DFT results

| Crystal | Case | Functional | Remark | Result |
|---|---|---|---|---|
| the reaction CH3CH2I* → C2H5* + I* on Mo(110) precovered with 5.3 I per nm² | 1.12 nm² cell | harmonic transition-state theory on r2SCAN+rVV10//rev-vdW-DF2 | the same calculation in rev-vdW-DF2 missed its lab check on clean surfaces' barriers | log10 k_fwd (s⁻¹) at 200 °C 5.6; log10 k_fwd (s⁻¹) at 300 °C 6.9; log10 k_fwd (s⁻¹) at 400 °C 7.8 |
| the reaction cyclo[CCCH2CH2CCHCH2CH]* + O* → cyclo[CCCH2CH2CCCH2CH]* + OH* on Ir(100) | - | harmonic transition-state theory on RPBE//rev-vdW-DF2 | - | log10 of the forward reaction rate per site in s⁻¹ at unit coverages and 200 °C 0.8; log10 of the forward reaction rate per site in s⁻¹ at unit coverages and 300 °C 3.0; log10 of the forward reaction rate per site in s⁻¹ at unit coverages and 400 °C 4.6; log10 of the reverse reaction rate per site in s⁻¹ at unit coverages and 300 °C -2.0 |
| reaction Ru(CH2CHCHCH2)(PhEt)* → Ru(CH2CHCCH2)(PhEt)* + H* on Ru(10-15) precovered with 1.2 PhEt per nm² | 1.69 nm² cell, PhEt: ethylbenzene | harmonic transition-state theory on r2SCAN+rVV10//rev-vdW-DF2 | the same calculation in rev-vdW-DF2 missed its lab check on clean surfaces' barriers; an adsorbate's ring lies on the surface, and has nearly left its metal; may be too fast, as any rise to the separated fragments isn't counted | log10 k_fwd (s⁻¹) at 200 °C 7.5; log10 k_fwd (s⁻¹) at 300 °C 8.5; log10 k_fwd (s⁻¹) at 400 °C 9.3 |
| the reaction RhF* → Rh* + F* on Rh(111) precovered with 11.9 Zn per nm² | 1.01 nm² cell | harmonic transition-state theory on optB88-vdW//rev-vdW-DF2 | the same calculation in rev-vdW-DF2 missed its lab check on clean surfaces' barriers | log10 k_fwd (s⁻¹) at 200 °C 11.0; log10 k_fwd (s⁻¹) at 300 °C 11.2; log10 k_fwd (s⁻¹) at 400 °C 11.4 |